DFT results

Ba2LaRuO6 [P-1], F substituting for O (site 3 of 3), 1 in 24; DFT-HSE06 (remark: not the ground state); theoretical HOMO-LUMO energy gap ΔE_HL: 1.081 eV; cell spin magnetic moment: 11 μB; maximum atom-resolved spin moment: 1.880 μB
TiS2 [No. 141], Ag replacing Ti (Ag_Ti), 1 in every 8 substituted; DFT-HSE06; theoretical HOMO-LUMO energy gap ΔE_HL: 0.000 eV
TlSe-type GaInTe2, Cu replacing Ga (Cu_Ga), 1 in every 8 substituted; DFT-HSE06; theoretical HOMO-LUMO energy gap ΔE_HL: 0.000 eV
Sn3Sb4 [No. 215], neutral missing Sn atom (v_Sn), cell size N_atoms = 28; DFT-HSE06 (remark: doubtful: the moment doesn't fit the electron count, so bands are partly filled on this k-mesh); theoretical HOMO-LUMO energy gap ΔE_HL: 0.000 eV; cell spin magnetic moment: 0.750 μB; maximum atom-resolved spin moment: 0.064 μB
Bi2PbPo4 [No. 166], neutral Pb on the Bi site (Pb_Bi), cell size N_atoms = 28; DFT (LDA); theoretical HOMO-LUMO energy gap ΔE_HL: 0.000 eV
GaIn6Sb7 [No. 1], neutral Ga on the Sb site (Ga_Sb) (site 7 of 7), cell size N_atoms = 28; r2SCAN+rVV10; theoretical HOMO-LUMO energy gap ΔE_HL: 0.000 eV
Mo4SSe5Te2 [No. 156], neutral missing Mo atom (v_Mo) (site 4 of 4), cell size N_atoms = 36; r2SCAN+D3(BJ); theoretical HOMO-LUMO energy gap ΔE_HL: 0.000 eV
K2TaNbO6 [Cm], neutral K vacancy (site 1 of 2), 30-atom cell; DFT-HSE06; theoretical HOMO-LUMO energy gap ΔE_HL: 0.000 eV; maximum atom-resolved spin moment: 0.084 μB
TaNbO5 [Cc], neutral O vacancy (site 5 of 5), 28-atom cell; DFT-HSE06; theoretical HOMO-LUMO energy gap ΔE_HL: 1.368 eV; maximum atom-resolved spin moment: 0.455 μB
In2SbBi [No. 122], neutral In on the Bi site (In_Bi), cell size N_atoms = 32; mBEEF; theoretical HOMO-LUMO energy gap ΔE_HL: 0.000 eV
Ga4As3Bi [No. 215], Sn replacing Bi (Sn_Bi), 1 in every 4 substituted; r2SCAN+SOC; theoretical HOMO-LUMO energy gap ΔE_HL: 0.000 eV
Si6Ge5Sn [P-4m2], neutral Sn-on-Ge antisite (site 1 of 3), 24-atom cell; DFT-PBEsol; theoretical HOMO-LUMO energy gap ΔE_HL: 0.045 eV
Mo3WS8 [No. 187], neutral missing Mo atom (v_Mo) (site 2 of 2), cell size N_atoms = 48; EV93 (remark: doubtful: the moment doesn't fit the electron count, so bands are partly filled on this k-mesh); theoretical HOMO-LUMO energy gap ΔE_HL: 0.000 eV
chalcopyrite GaAgSe2, Re replacing Ga (Re_Ga), 1 in every 8 substituted; DD-RSH-CAM; theoretical HOMO-LUMO energy gap ΔE_HL: 0.947 eV
Hg4SSe3 [Pmn21], Cl substituting for Se (site 1 of 2), 1 in 12; DFT-HSE06; theoretical HOMO-LUMO energy gap ΔE_HL: 0.000 eV
PbSnSeTe [Pmm2], I substituting for Te (next to 4 Pb and 2 Sn), 1 in 8; DFT-HSE06; theoretical HOMO-LUMO energy gap ΔE_HL: 0.000 eV